Computed values

a single Fe adatom on Cu(100) / r2SCAN+rVV10 / shortest adatom–Cu bond length at the global-minimum site: 2.40 Å / height h at the preferred adsorption site, above the top atom of the clean surface: 1.59 Å / q_Bader at the most stable adsorption site: 0.33 e / Hirshfeld spin moment (absolute value) of the adsorbed atom at its global-minimum adsorption site: 3.49 μ_B